{"compound": "rhombohedral AlCuCaBa", "space_group": "R3m", "system": "Ni substituting for Al, 1 of 7 replaced", "method": "DFT-r2SCAN", "electronic DOS in a window of about ±0.4 eV centered on the Fermi energy [states/eV per atom]": 0.835}